Relaxed structures from a DFT study of Mn at the coincidence interface of Mo(110) with N-terminated WC-type TaN(0001)

They can include metastable forms and reference structures, such as a clean host or a free molecule. Learned potentials proposed many of the starting structures, and made any amorphous part.

A periodic cell (MnMo88N56Ta42, net moment 2.9 μB), relaxed in r2SCAN with the first 43 atoms held:
187
Lattice="0 7.7175 0 -13.6428 0 0 0.6107 1.8029 22.695" pbc="T T T"
Ta -2.503 2.002 19.205
Ta -5.38 2.527 19.199
Ta -0.578 4.255 19.222
Ta -3.467 4.739 19.202
Ta -6.343 5.292 19.223
Ta -1.54 6.986 19.209
Ta -4.421 7.488 19.194
Ta -7.311 8.058 19.226
Ta 0.396 9.234 19.241
Ta -8.296 3.112 19.259
Ta -11.268 3.704 19.316
Ta -9.288 5.874 19.284
Ta -12.262 6.477 19.276
Ta -10.272 8.638 19.3
N -6.949 1.996 20.497
N -7.91 4.771 20.52
N -5.987 6.945 20.514
N -8.869 7.511 20.513
N -9.873 2.564 20.58
N -13.005 3.226 20.629
N -2.207 3.646 20.614
N -5.044 4.138 20.58
N -0.305 5.943 20.621
N -3.147 6.373 20.606
N -12.034 8.201 20.637
N -1.248 8.647 20.626
N -4.09 9.1 20.596
N -10.993 5.407 20.696
Mo -2.553 1.939 22.058
Mo -5.4 2.187 22.071
Mo -0.736 4.326 22.074
Mo -3.5 4.634 22.053
Mo -12.505 6.724 22.143
Mo -1.613 6.983 22.061
Mo -4.436 7.294 22.051
Mo 0.211 9.377 22.099
Mo -10.798 1.793 22.237
Mo -8.129 2.03 22.219
Mo -9.119 4.539 22.16
Mo -6.352 4.677 22.176
Mo -9.86 7.12 22.222
Mo -7.203 7.239 22.205
Mo -11.783 4.179 22.285
Mo -2.373 1.4 1.63
Mo -7.85 1.482 1.626
Mo -5.091 1.481 1.613
Mo -3.272 4.007 1.613
Mo -6.007 4.057 1.606
Mo -1.457 6.507 1.639
Mo -6.917 6.631 1.626
Mo -4.182 6.606 1.607
Mo -11.492 3.926 1.746
Mo -0.555 3.905 1.684
Mo -8.78 4.025 1.657
Mo -12.415 6.469 1.735
Mo -9.675 6.576 1.737
Mo -13.318 1.312 1.756
Mo -10.587 1.392 1.762
Mo -9.646 2.689 3.937
Mo -6.925 2.747 3.884
Mo -4.204 2.749 3.861
Mo -1.489 2.722 3.91
Mo -13.314 5.269 3.942
Mo -10.562 5.26 3.948
Mo -7.822 5.291 3.902
Mo -5.109 5.327 3.865
Mo -2.393 5.302 3.888
Mo -8.736 7.85 3.927
Mo -6.016 7.899 3.866
Mo -3.297 7.882 3.877
Mo -0.587 7.858 3.937
Mo -12.404 2.692 3.968
Mo -11.482 7.829 3.968
Mo -7.824 1.397 6.127
Mo -5.114 1.427 6.091
Mo -2.406 1.474 6.135
Mo -8.738 3.969 6.138
Mo -5.998 3.971 6.106
Mo -3.286 4.043 6.085
Mo -9.655 6.539 6.141
Mo -6.922 6.55 6.097
Mo -4.204 6.586 6.096
Mo -1.482 6.601 6.136
Mo -13.31 1.434 6.166
Mo -10.572 1.4 6.156
Mo -11.489 3.983 6.163
Mo -0.58 4.024 6.159
Mo -12.402 6.567 6.168
Mo -9.658 2.605 8.347
Mn -4.149 2.763 8.275
Mo -7.847 5.177 8.329
Mo -5.127 5.289 8.309
Mo -8.751 7.748 8.333
Mo -6.016 7.806 8.341
Mo -3.287 7.946 8.328
Mo -6.933 2.626 8.38
Mo -12.364 2.684 8.41
Mo -1.458 2.805 8.391
Mo -10.546 5.188 8.378
Mo -13.278 5.306 8.417
Mo -2.399 5.385 8.369
Mo -11.451 7.79 8.398
Mo -0.562 7.917 8.406
Mo -10.27 1.034 10.637
Mo -13.171 1.42 10.629
Mo -2.463 1.783 10.581
Mo -5.377 2.569 10.617
Mo -8.343 3.249 10.642
Mo -11.247 3.751 10.638
Mo -0.497 4.108 10.614
Mo -3.421 4.596 10.624
Mo -6.366 5.383 10.642
Mo -9.309 6.016 10.641
Mo -12.205 6.45 10.637
Mo -1.45 6.796 10.609
Mo -4.376 7.383 10.636
Mo -7.35 8.175 10.65
N -4.124 1.401 12.007
N -7.058 2.077 12.047
N -2.141 3.59 12.027
N -5.116 4.212 12.031
N -3.118 6.335 12.016
N -1.17 8.566 12.027
N -9.959 2.639 12.067
N -12.86 3.108 12.06
N -8.038 4.848 12.065
N -10.92 5.379 12.067
N -0.184 5.833 12.056
N -6.095 7.004 12.053
N -8.996 7.61 12.068
N -11.887 8.105 12.065
Ta -2.488 1.971 13.433
Ta -5.417 2.557 13.442
Ta -3.464 4.728 13.441
Ta -1.509 6.939 13.446
Ta -4.441 7.5 13.442
Ta -13.203 1.456 13.463
Ta -8.341 3.154 13.472
Ta -11.257 3.693 13.479
Ta -0.534 4.195 13.455
Ta -6.398 5.334 13.46
Ta -9.315 5.913 13.48
Ta -12.229 6.435 13.475
Ta -7.37 8.107 13.467
Ta -10.286 8.666 13.481
N -4.111 1.445 14.877
N -7.039 2.025 14.906
N -9.963 2.588 14.933
N -12.876 3.119 14.916
N -2.159 3.646 14.882
N -5.088 4.208 14.887
N -8.016 4.788 14.92
N -10.934 5.339 14.933
N -0.207 5.865 14.904
N -3.133 6.401 14.879
N -6.063 6.975 14.898
N -8.991 7.549 14.927
N -11.905 8.089 14.925
N -1.183 8.614 14.889
Ta -2.485 2 16.321
Ta -5.41 2.552 16.325
Ta -0.537 4.219 16.343
Ta -3.46 4.753 16.32
Ta -6.386 5.314 16.34
Ta -1.511 6.968 16.33
Ta -4.434 7.509 16.319
Ta -7.362 8.077 16.35
Ta 0.437 1.47 16.356
Ta -8.337 3.122 16.366
Ta -11.259 3.682 16.389
Ta -9.313 5.883 16.379
Ta -12.232 6.436 16.374
Ta -10.287 8.643 16.384
N -4.101 1.439 17.746
N -3.132 6.404 17.75
N -7.024 2.006 17.767
N -9.962 2.576 17.826
N -12.887 3.144 17.805
N -2.164 3.658 17.759
N -5.074 4.197 17.754
N -8.004 4.769 17.788
N -10.942 5.337 17.837
N -0.219 5.89 17.786
N -6.045 6.956 17.756
N -8.985 7.528 17.803
N -11.916 8.102 17.817
N -1.192 8.633 17.77

A periodic cell (MnMo88N56Ta42, net moment 2.8 μB), relaxed in r2SCAN with the first 43 atoms held:
187
Lattice="0 7.7175 0 -13.6428 0 0 0.6107 1.8029 22.695" pbc="T T T"
Ta -2.503 2.002 19.205
Ta -5.38 2.527 19.199
Ta -0.578 4.255 19.222
Ta -3.467 4.739 19.202
Ta -6.343 5.292 19.223
Ta -1.54 6.986 19.209
Ta -4.421 7.488 19.194
Ta -7.311 8.058 19.226
Ta 0.396 9.234 19.241
Ta -8.296 3.112 19.259
Ta -11.268 3.704 19.316
Ta -9.288 5.874 19.284
Ta -12.262 6.477 19.276
Ta -10.272 8.638 19.3
N -6.949 1.996 20.497
N -7.91 4.771 20.52
N -5.987 6.945 20.514
N -8.869 7.511 20.513
N -9.873 2.564 20.58
N -13.005 3.226 20.629
N -2.207 3.646 20.614
N -5.044 4.138 20.58
N -0.305 5.943 20.621
N -3.147 6.373 20.606
N -12.034 8.201 20.637
N -1.248 8.647 20.626
N -4.09 9.1 20.596
N -10.993 5.407 20.696
Mo -2.553 1.939 22.058
Mo -5.4 2.187 22.071
Mo -0.736 4.326 22.074
Mo -3.5 4.634 22.053
Mo -12.505 6.724 22.143
Mo -1.613 6.983 22.061
Mo -4.436 7.294 22.051
Mo 0.211 9.377 22.099
Mo -10.798 1.793 22.237
Mo -8.129 2.03 22.219
Mo -9.119 4.539 22.16
Mo -6.352 4.677 22.176
Mo -9.86 7.12 22.222
Mo -7.203 7.239 22.205
Mo -11.783 4.179 22.285
Mo -2.37 1.391 1.632
Mo -7.849 1.475 1.624
Mo -5.089 1.474 1.611
Mo -3.268 3.999 1.612
Mo -6.005 4.05 1.607
Mo -1.454 6.496 1.64
Mo -6.912 6.625 1.629
Mo -4.181 6.601 1.604
Mo -11.49 3.92 1.746
Mo -0.552 3.899 1.68
Mo -8.777 4.019 1.657
Mo -12.41 6.46 1.733
Mo -9.674 6.571 1.737
Mo -13.316 1.304 1.759
Mo -10.584 1.385 1.762
Mo -9.645 2.675 3.937
Mo -6.917 2.724 3.886
Mo -4.201 2.732 3.86
Mo -1.486 2.711 3.909
Mo -10.559 5.245 3.949
Mo -13.313 5.258 3.946
Mo -7.824 5.278 3.896
Mo -5.102 5.306 3.865
Mo -2.39 5.288 3.887
Mo -8.732 7.833 3.928
Mo -0.573 7.835 3.928
Mo -6.013 7.886 3.871
Mo -3.291 7.865 3.871
Mo -12.401 2.677 3.967
Mo -11.478 7.816 3.97
Mo -7.818 1.378 6.129
Mo -5.086 1.386 6.105
Mo -2.374 1.445 6.091
Mo -8.736 3.947 6.135
Mo -6.016 3.962 6.075
Mo -3.288 3.995 6.109
Mo -9.65 6.52 6.143
Mo -6.912 6.526 6.106
Mo -4.201 6.554 6.097
Mo -1.49 6.59 6.149
Mo -13.307 1.418 6.17
Mo -10.569 1.382 6.157
Mo -11.482 3.965 6.164
Mo -0.573 4.003 6.157
Mo -12.394 6.546 6.167
Mo -6.928 2.588 8.346
Mo -4.201 2.729 8.286
Mo -7.842 5.152 8.327
Mo -5.097 5.243 8.31
Mo -8.75 7.721 8.332
Mn -3.233 7.91 8.287
Mo -9.639 2.577 8.356
Mo -12.355 2.669 8.415
Mo -1.482 2.769 8.391
Mo -10.541 5.17 8.381
Mo -13.28 5.281 8.413
Mo -2.376 5.358 8.363
Mo -11.444 7.769 8.399
Mo -6.021 7.756 8.381
Mo -0.538 7.895 8.405
Mo -10.282 1.038 10.638
Mo -13.174 1.42 10.623
Mo -2.459 1.843 10.621
Mo -5.379 2.593 10.639
Mo -8.345 3.268 10.643
Mo -11.243 3.748 10.639
Mo -0.49 4.099 10.616
Mo -3.421 4.585 10.628
Mo -6.37 5.404 10.641
Mo -9.311 6.022 10.638
Mo -12.212 6.445 10.636
Mo -1.488 6.796 10.586
Mo -4.384 7.49 10.615
Mo -7.365 8.205 10.645
N -4.132 1.437 12.02
N -2.143 3.597 12.028
N -5.119 4.236 12.04
N -0.201 5.84 12.039
N -3.144 6.36 12.005
N -6.091 7.028 12.04
N -1.169 8.577 12.038
N -7.075 2.092 12.061
N -9.96 2.648 12.067
N -12.861 3.112 12.062
N -8.036 4.863 12.065
N -10.924 5.381 12.065
N -9 7.617 12.066
N -11.893 8.106 12.063
Ta -2.491 1.982 13.443
Ta -3.469 4.745 13.441
Ta -1.515 6.948 13.439
Ta -4.444 7.514 13.438
Ta -13.208 1.461 13.463
Ta -5.426 2.575 13.453
Ta -8.348 3.165 13.475
Ta -11.262 3.699 13.48
Ta -0.538 4.203 13.454
Ta -6.401 5.349 13.458
Ta -9.319 5.922 13.479
Ta -12.234 6.439 13.471
Ta -7.373 8.118 13.465
Ta -10.291 8.671 13.48
N -4.115 1.454 14.882
N -7.043 2.034 14.909
N -9.967 2.594 14.933
N -12.879 3.124 14.916
N -2.161 3.655 14.884
N -5.091 4.22 14.89
N -8.019 4.798 14.921
N -10.938 5.344 14.932
N -0.211 5.872 14.901
N -3.138 6.411 14.877
N -6.066 6.985 14.897
N -8.994 7.556 14.927
N -11.908 8.093 14.924
N -1.186 8.62 14.89
Ta -2.487 2.006 16.323
Ta -5.412 2.559 16.327
Ta -0.539 4.224 16.342
Ta -3.462 4.759 16.321
Ta -6.388 5.321 16.34
Ta -1.513 6.973 16.328
Ta -4.436 7.516 16.319
Ta -7.364 8.083 16.349
Ta 0.435 1.474 16.356
Ta -8.34 3.128 16.367
Ta -11.262 3.686 16.389
Ta -9.315 5.887 16.379
Ta -12.235 6.44 16.373
Ta -10.289 8.647 16.384
N -4.102 1.442 17.747
N -3.133 6.407 17.749
N -7.026 2.009 17.767
N -9.963 2.578 17.827
N -12.888 3.146 17.805
N -2.165 3.661 17.76
N -5.075 4.2 17.755
N -8.005 4.772 17.788
N -10.943 5.339 17.837
N -0.22 5.892 17.785
N -6.046 6.959 17.756
N -8.986 7.531 17.803
N -11.917 8.104 17.817
N -1.193 8.635 17.77

A periodic cell (MnMo88N56Ta42, net moment 3 μB), relaxed in r2SCAN with the first 43 atoms held:
187
Lattice="0 7.7175 0 -13.6428 0 0 0.6107 1.8029 22.695" pbc="T T T"
Ta -2.503 2.002 19.205
Ta -5.38 2.527 19.199
Ta -0.578 4.255 19.222
Ta -3.467 4.739 19.202
Ta -6.343 5.292 19.223
Ta -1.54 6.986 19.209
Ta -4.421 7.488 19.194
Ta -7.311 8.058 19.226
Ta 0.396 9.234 19.241
Ta -8.296 3.112 19.259
Ta -11.268 3.704 19.316
Ta -9.288 5.874 19.284
Ta -12.262 6.477 19.276
Ta -10.272 8.638 19.3
N -6.949 1.996 20.497
N -7.91 4.771 20.52
N -5.987 6.945 20.514
N -8.869 7.511 20.513
N -9.873 2.564 20.58
N -13.005 3.226 20.629
N -2.207 3.646 20.614
N -5.044 4.138 20.58
N -0.305 5.943 20.621
N -3.147 6.373 20.606
N -12.034 8.201 20.637
N -1.248 8.647 20.626
N -4.09 9.1 20.596
N -10.993 5.407 20.696
Mo -2.553 1.939 22.058
Mo -5.4 2.187 22.071
Mo -0.736 4.326 22.074
Mo -3.5 4.634 22.053
Mo -12.505 6.724 22.143
Mo -1.613 6.983 22.061
Mo -4.436 7.294 22.051
Mo 0.211 9.377 22.099
Mo -10.798 1.793 22.237
Mo -8.129 2.03 22.219
Mo -9.119 4.539 22.16
Mo -6.352 4.677 22.176
Mo -9.86 7.12 22.222
Mo -7.203 7.239 22.205
Mo -11.783 4.179 22.285
Mo -2.376 1.414 1.629
Mo -7.856 1.49 1.623
Mo -5.091 1.49 1.615
Mo -3.274 4.019 1.61
Mo -6.009 4.066 1.607
Mo -1.46 6.515 1.645
Mo -6.918 6.64 1.625
Mo -4.186 6.618 1.605
Mo -11.496 3.936 1.747
Mo -0.557 3.917 1.679
Mo -8.781 4.035 1.658
Mo -12.416 6.477 1.736
Mo -9.678 6.585 1.736
Mo -13.323 1.325 1.758
Mo -10.589 1.4 1.763
Mo -9.652 2.712 3.936
Mo -1.502 2.749 3.919
Mo -6.928 2.766 3.876
Mo -4.21 2.77 3.863
Mo -13.317 5.288 3.944
Mo -10.565 5.278 3.949
Mo -7.831 5.319 3.898
Mo -5.112 5.347 3.865
Mo -2.396 5.32 3.888
Mo -8.735 7.869 3.931
Mo -6.024 7.924 3.865
Mo -3.301 7.901 3.877
Mo -0.586 7.871 3.932
Mo -12.409 2.709 3.967
Mo -11.485 7.849 3.967
Mo -7.834 1.431 6.116
Mo -5.118 1.466 6.083
Mo -2.393 1.485 6.115
Mo -8.742 3.996 6.138
Mo -6.028 4.02 6.088
Mo -3.318 4.077 6.127
Mo -9.658 6.57 6.142
Mo -6.906 6.568 6.123
Mo -4.203 6.64 6.078
Mo -1.491 6.628 6.14
Mo -10.578 1.426 6.153
Mo -13.32 1.461 6.169
Mo -11.493 4.006 6.162
Mo -0.585 4.044 6.157
Mo -12.41 6.59 6.167
Mo -9.657 2.64 8.346
Mo -4.199 2.803 8.293
Mn -5.08 5.34 8.291
Mo -8.759 7.785 8.331
Mo -6.054 7.88 8.34
Mo -3.314 7.994 8.336
Mo -12.369 2.708 8.412
Mo -6.926 2.691 8.354
Mo -1.486 2.838 8.395
Mo -10.565 5.221 8.364
Mo -7.858 5.23 8.358
Mo -13.288 5.326 8.413
Mo -2.38 5.427 8.373
Mo -11.457 7.813 8.394
Mo -0.559 7.946 8.414
Mo -10.266 1.029 10.64
Mo -13.163 1.428 10.632
Mo -2.415 1.785 10.606
Mo -5.335 2.484 10.639
Mo -11.232 3.749 10.637
Mo -0.488 4.109 10.621
Mo -3.436 4.504 10.59
Mo -6.371 5.344 10.626
Mo -9.306 6.001 10.641
Mo -12.209 6.454 10.636
Mo -1.463 6.799 10.605
Mo -4.378 7.363 10.624
Mo -8.321 3.218 10.652
Mo -7.347 8.151 10.651
N -4.101 1.368 12.008
N -2.136 3.578 12.02
N -5.104 4.169 12.026
N -3.115 6.322 12.016
N -6.093 6.977 12.04
N -1.15 8.556 12.048
N -7.066 2.047 12.064
N -9.955 2.632 12.07
N -12.851 3.107 12.063
N -8.025 4.834 12.055
N -10.918 5.372 12.066
N -0.184 5.827 12.053
N -8.997 7.595 12.068
N -11.882 8.103 12.066
Ta -2.481 1.958 13.439
Ta -5.414 2.538 13.448
Ta -3.459 4.714 13.432
Ta -1.505 6.928 13.446
Ta -4.436 7.478 13.439
Ta -13.197 1.45 13.467
Ta -8.338 3.14 13.476
Ta -11.252 3.687 13.481
Ta -0.529 4.188 13.456
Ta -6.388 5.314 13.452
Ta -9.309 5.901 13.478
Ta -12.224 6.428 13.474
Ta -7.367 8.089 13.467
Ta -10.282 8.656 13.482
N -4.106 1.431 14.878
N -7.036 2.013 14.908
N -9.959 2.581 14.934
N -12.872 3.114 14.918
N -2.155 3.638 14.882
N -5.084 4.196 14.884
N -8.01 4.779 14.918
N -10.93 5.332 14.933
N -0.203 5.858 14.905
N -3.13 6.39 14.877
N -6.059 6.961 14.894
N -8.987 7.539 14.927
N -11.901 8.083 14.927
N -1.179 8.605 14.892
Ta -2.483 1.994 16.322
Ta -5.407 2.544 16.325
Ta -0.534 4.214 16.343
Ta -3.457 4.746 16.318
Ta -6.383 5.306 16.338
Ta -1.509 6.962 16.33
Ta -4.431 7.501 16.318
Ta -7.359 8.069 16.35
Ta 0.44 1.465 16.358
Ta -8.334 3.116 16.367
Ta -11.256 3.677 16.389
Ta -9.31 5.876 16.379
Ta -12.23 6.431 16.374
Ta -10.284 8.637 16.385
N -4.1 1.435 17.747
N -3.131 6.4 17.749
N -7.023 2.001 17.767
N -9.96 2.572 17.826
N -12.885 3.141 17.805
N -2.163 3.655 17.759
N -5.073 4.192 17.754
N -8.002 4.766 17.788
N -10.94 5.335 17.837
N -0.217 5.887 17.786
N -6.044 6.952 17.755
N -8.983 7.524 17.802
N -11.914 8.1 17.817
N -1.191 8.63 17.77

A periodic cell (MnMo88N56Ta42, net moment 3.6 μB), relaxed in r2SCAN with the first 43 atoms held:
187
Lattice="0 7.7175 0 -13.6428 0 0 0.6107 1.8029 22.695" pbc="T T T"
Ta -2.503 2.002 19.205
Ta -5.38 2.527 19.199
Ta -0.578 4.255 19.222
Ta -3.467 4.739 19.202
Ta -6.343 5.292 19.223
Ta -1.54 6.986 19.209
Ta -4.421 7.488 19.194
Ta -7.311 8.058 19.226
Ta 0.396 9.234 19.241
Ta -8.296 3.112 19.259
Ta -11.268 3.704 19.316
Ta -9.288 5.874 19.284
Ta -12.262 6.477 19.276
Ta -10.272 8.638 19.3
N -6.949 1.996 20.497
N -7.91 4.771 20.52
N -5.987 6.945 20.514
N -8.869 7.511 20.513
N -9.873 2.564 20.58
N -13.005 3.226 20.629
N -2.207 3.646 20.614
N -5.044 4.138 20.58
N -0.305 5.943 20.621
N -3.147 6.373 20.606
N -12.034 8.201 20.637
N -1.248 8.647 20.626
N -4.09 9.1 20.596
N -10.993 5.407 20.696
Mo -2.553 1.939 22.058
Mo -5.4 2.187 22.071
Mo -0.736 4.326 22.074
Mo -3.5 4.634 22.053
Mo -12.505 6.724 22.143
Mo -1.613 6.983 22.061
Mo -4.436 7.294 22.051
Mo 0.211 9.377 22.099
Mo -10.798 1.793 22.237
Mo -8.129 2.03 22.219
Mo -9.119 4.539 22.16
Mo -6.352 4.677 22.176
Mo -9.86 7.12 22.222
Mo -7.203 7.239 22.205
Mo -11.783 4.179 22.285
Mo -2.373 1.406 1.631
Mo -7.853 1.486 1.623
Mo -5.09 1.486 1.612
Mo -3.273 4.015 1.608
Mo -6.006 4.061 1.608
Mo -1.457 6.509 1.643
Mo -6.917 6.636 1.626
Mo -4.184 6.613 1.603
Mo -11.494 3.931 1.746
Mo -0.556 3.91 1.683
Mo -8.781 4.029 1.655
Mo -12.415 6.473 1.737
Mo -9.676 6.582 1.736
Mo -13.318 1.318 1.758
Mo -10.588 1.397 1.762
Mo -9.648 2.699 3.935
Mo -1.491 2.737 3.91
Mo -6.929 2.755 3.876
Mo -4.204 2.756 3.866
Mo -13.311 5.278 3.941
Mo -10.564 5.267 3.949
Mo -7.827 5.304 3.896
Mo -5.107 5.338 3.868
Mo -2.395 5.316 3.888
Mo -8.738 7.858 3.925
Mo -6.018 7.91 3.866
Mo -3.296 7.891 3.877
Mo -0.583 7.864 3.935
Mo -12.405 2.7 3.969
Mo -11.482 7.839 3.968
Mo -7.821 1.415 6.122
Mo -5.115 1.448 6.077
Mo -2.392 1.463 6.125
Mo -8.739 3.984 6.136
Mo -6.019 4.01 6.081
Mo -3.292 4.041 6.105
Mo -9.655 6.554 6.139
Mo -6.923 6.57 6.102
Mo -4.201 6.605 6.104
Mo -1.483 6.608 6.135
Mo -13.313 1.448 6.171
Mo -10.572 1.412 6.155
Mo -11.486 3.992 6.162
Mo -0.583 4.031 6.163
Mo -12.405 6.579 6.171
Mo -4.191 2.794 8.282
Mo -7.867 5.2 8.336
Mo -5.121 5.331 8.321
Mo -8.757 7.768 8.332
Mo -3.282 7.975 8.335
Mo -9.648 2.615 8.351
Mo -6.931 2.643 8.351
Mo -12.363 2.692 8.417
Mo -1.47 2.823 8.411
Mo -10.553 5.203 8.372
Mo -13.271 5.306 8.415
Mo -2.383 5.414 8.38
Mo -11.452 7.798 8.399
Mo -6.012 7.845 8.376
Mo -0.561 7.93 8.417
Mo -10.272 1.025 10.644
Mo -13.167 1.423 10.637
Mo -2.439 1.802 10.6
Mo -5.345 2.527 10.637
Mo -11.234 3.745 10.642
Mo -0.485 4.107 10.63
Mo -3.413 4.462 10.599
Mo -6.371 5.312 10.637
Mo -9.314 5.999 10.648
Mo -12.216 6.451 10.64
Mo -1.451 6.791 10.601
Mn -4.435 7.299 10.646
Mo -7.367 8.169 10.641
Mo -8.337 3.241 10.654
N -2.119 3.589 12.04
N -5.102 4.194 12.029
N -3.1 6.341 12.041
N -1.158 8.562 12.044
N -4.107 1.444 12.066
N -7.072 2.061 12.06
N -9.96 2.631 12.072
N -12.85 3.106 12.067
N -8.049 4.832 12.077
N -10.925 5.371 12.068
N -0.183 5.828 12.057
N -6.109 6.967 12.06
N -9.004 7.594 12.074
N -11.887 8.1 12.068
Ta -2.487 1.974 13.441
Ta -5.411 2.551 13.449
Ta -3.456 4.741 13.429
Ta -1.511 6.933 13.441
Ta -4.436 7.498 13.413
Ta -13.201 1.452 13.47
Ta -8.342 3.145 13.479
Ta -11.255 3.686 13.485
Ta -0.527 4.19 13.462
Ta -6.397 5.329 13.456
Ta -9.319 5.904 13.486
Ta -12.228 6.429 13.478
Ta -7.367 8.09 13.464
Ta -10.286 8.657 13.485
N -4.108 1.442 14.88
N -7.038 2.018 14.911
N -9.962 2.582 14.938
N -12.872 3.114 14.922
N -2.156 3.647 14.887
N -5.085 4.207 14.89
N -8.015 4.782 14.924
N -10.934 5.334 14.938
N -0.205 5.863 14.908
N -3.133 6.401 14.874
N -6.063 6.969 14.895
N -8.99 7.543 14.931
N -11.903 8.084 14.929
N -1.181 8.611 14.897
Ta -2.484 1.999 16.322
Ta -5.409 2.55 16.325
Ta -0.536 4.218 16.345
Ta -3.459 4.752 16.317
Ta -6.384 5.311 16.338
Ta -1.51 6.967 16.329
Ta -4.433 7.507 16.311
Ta -7.36 8.073 16.348
Ta 0.437 1.467 16.359
Ta -8.336 3.118 16.368
Ta -11.258 3.679 16.392
Ta -9.311 5.879 16.381
Ta -12.232 6.433 16.376
Ta -10.285 8.639 16.387
N -4.101 1.437 17.747
N -3.133 6.403 17.749
N -7.024 2.003 17.768
N -9.961 2.573 17.829
N -12.886 3.142 17.808
N -2.165 3.658 17.761
N -5.073 4.195 17.755
N -8.003 4.767 17.79
N -10.942 5.336 17.839
N -0.218 5.889 17.788
N -6.043 6.954 17.755
N -8.984 7.526 17.804
N -11.915 8.101 17.819
N -1.191 8.632 17.772
